Calculated properties

With DD-RSH-CAM, we obtain for HAs3O6 [P21/c] a calculated band gap energy E_g from DD-RSH-CAM of 7.54 eV.

With HSE06 without dispersion (on r²SCAN+D4's structures), we obtain for LiNO2·H2O [P2_1/c] (scheme: MBD-FI, parts: layers) an exfoliation energy per unit area from dispersion-uncorrected HSE06 of 26.6 meV Å⁻².